First-principles data

compound  case  theory  remark  isotropic component of the ⁹¹Zr hyperfine tensor [MHz]
monoclinic ZrO$_2$  Sr–Nb complex ($\mathrm{Sr_{Zr}}$–$\mathrm{Nb_{Zr}}$), charge -2, spin 1/2, about C1 symmetry, nucleus: Zr with 7 O at 1.99 to 2.31 Å, 3.92 Å from the atom with the most spin  PBEsol on HSE06 geometries  hardly checked against measurements for such a metal; the isotropic part is numerically unsure by about 3 MHz; the isotropic part lacks core polarization  6.56